| Compound | Symmetry | Theory | Bulk modulus [GPa] |
|---|---|---|---|
| tetragonal Pt5Sn2 | #123 | PET-OMat-S (machine-learned potential) | 170 |
| orthorhombic WNi2 | #71 | DFT-PBEsol | 279 |